Calculated properties

We ran DFT-PBEsol on tetragonal Al4 Ba1 Si2 Zn1 (P4/mmm, tetragonal) and found that its formation energy is -0.18 eV/atom.

We ran DFT-r2SCAN on orthorhombic Bi2 Hg2 Pt3 (Cmcm, orthorhombic) and found that its formation energy is -0.04 eV/atom.

We ran DFT-r2SCAN on tetragonal C2 Mo1 Ta1 (P4/mmm, tetragonal) and found that its formation energy is -0.26 eV/atom.

When tetragonal Cd13 Li2 Sn2 Te16 (P-42m, tetragonal) is calculated with r2SCAN+rVV10, the formation energy is -0.47 eV/atom.

We ran r2SCAN+rVV10 on tetragonal Mg1 Pd1 Te2 (P4/mmm, tetragonal) and found that its formation energy is -0.60 eV/atom.

When tetragonal Ac1 Bi1 O2 Te1 (I4mm, tetragonal) is calculated with r2SCAN+rVV10, the formation energy is -2.14 eV/atom.

We ran r2SCAN+rVV10 on CsRh4Pd4Zn2As4 (P4/mmm) and found that its formation energy is -0.55 eV/atom.

We ran DFT-r2SCAN on hexagonal N2 Nb1 Re2 (P6_3/mmc, hexagonal) and found that its formation energy is -0.55 eV/atom.

When orthorhombic Ba4 Bi4 Hf1 K4 O24 Sn3 (Fmmm, orthorhombic) is calculated with DFT-r2SCAN, the formation energy is -2.00 eV/atom.

We ran DFT-r2SCAN on KSn2Sb2 (R-3m) and found that its formation energy is -0.26 eV/atom.

We ran DFT-r2SCAN on triclinic Nb4 O11 (P1, triclinic) and found that its formation energy is -2.58 eV/atom.

When orthorhombic Ir8 Tl1 W1 (Cmcm, orthorhombic) is calculated with DFT-r2SCAN, the formation energy is -0.08 eV/atom.

When rhombohedral potassium bismuthate (R-3, rhombohedral) is calculated with DFT-HSE06, the formation energy is -1.11 eV/atom.

When orthorhombic Cu3 La1 S2 Se1 (Pnma, orthorhombic) is calculated with HSE06+D3, the formation energy is -1.05 eV/atom.

When monoclinic Hf7 N10 Y2 (C2/m, monoclinic) is calculated with DFT-r2SCAN, the formation energy is -1.85 eV/atom.

When monoclinic bismuth selenide (P2_1/m, monoclinic) is calculated with r2SCAN+rVV10, the formation energy is -0.43 eV/atom. In experiments on Bi2Se3 (R-3m), the formation enthalpy is -33.45 kcal/mol (298 K, thermochemical measurement).